With PBEsol, we obtain for trigonal PdAuIn2 in P-3m1, no. 164 (remark: without LO-TO splitting) a highest Γ-point phonon frequency of 196 cm⁻¹.
With PET-OMAD-S (machine-learned potential), we obtain for rhombohedral In7P4Sb3 in R3m, no. 160 a volume of 29.1 Å³ per atom.
With HISS, we obtain for rhombohedral SrMgZn2 in R-3m, no. 166 an average DOS within approximately ±0.2 eV of the Fermi level of 0.414 states/eV per atom and a mean Fermi speed of 6.538 10⁵ m/s.
Calculations on hexagonal SrPdSb in P63/mmc, no. 194 with PET-OMAD-S (machine-learned potential) yield a VRH shear modulus G of 19.68 GPa, an E_Hill of 52.95 GPa, a single-crystal elastic constant C11 of 112.8 GPa, a single-crystal elastic constant C12 of 85.56 GPa, a single-crystal elastic constant C13 of 30.29 GPa and a single-crystal elastic constant C33 of 57.82 GPa.
Calculations on trigonal Mg2CdP2 in P3m1, no. 156 with GLLB-SC yield a directional harmonic mean hole mass ⟨1/m_h*⟩⁻¹ of 0.398 m_0.
With PBEsol, we obtain for orthorhombic CGe7 in Pmm2, no. 25 a S-wave velocity of the polycrystalline material of 3.179 km s⁻¹ and a Debye characteristic temperature from elastic data of 388.0 K.
Calculations on tetragonal ZrTiMnPd in P4mm, no. 99 with AM05 yield an average DOS within approximately ±0.4 eV of the Fermi level of 0.827 states/eV per atom.
With PBEsol, we obtain for MgHg2WN4 in I-42m a single-crystal elastic constant C33 of 166.5 GPa, a single-crystal elastic constant C44 of 24.26 GPa, a VRH Poisson's ratio of 0.388, a longitudinal wave velocity of the polycrystalline aggregate of 4.196 km s⁻¹, a S-wave velocity of the polycrystalline material of 1.796 km s⁻¹ and a Debye characteristic temperature from elastic data of 246.2 K.
Calculations on V3Mo3Al2C4 in P-3m1 (on the lattice of Ta3Mo3Al2C4) with r²SCAN+SOC yield an average DOS within approximately ±0.4 eV of the Fermi level of 0.728 states/eV per atom.
Calculations on Ti2VSi6 in C222 with PET-OMat-S (machine-learned potential) yield a lowest optical phonon frequency at Γ (imaginary shown as negative) of 134.3 cm⁻¹.
With PBEsol+D3(BJ), we obtain for tetragonal Ba2AgAu4Sb3 in P-4m2, no. 115 an average DOS within approximately ±0.2 eV of the Fermi level of 0.273 states/eV per atom.
Calculations on monoclinic MgCd3STe3 in Pm, no. 6 with HSE06 yield an average distance between Cd and its 4 nearest neighbours of 2.771 Å.
With PET-MAD-S 1.6 (machine-learned potential), we obtain for trigonal MgCdZnO3 in P3m1, no. 156 (at 10 GPa) a volume of 12.3 Å³ per atom.
Calculations on rhombohedral In4P3As in R-3m, no. 166 with optB88-vdW (remark: doubtful: it includes the strain energy of another functional's geometry) yield an E_f of -0.01 eV per atom.
Calculations on V4In3 in P6/mmm (on the lattice of Ti4In3) with PBEsol (remark: doubtful) yield a total magnetic moment per atom of 0.40 Bohr magnetons per atom.
Calculations on trigonal SnGe in P-3m1, no. 164 (at 1 GPa) with HSE06 yield an average DOS within approximately ±0.2 eV of the Fermi level of 0.134 states/eV per atom.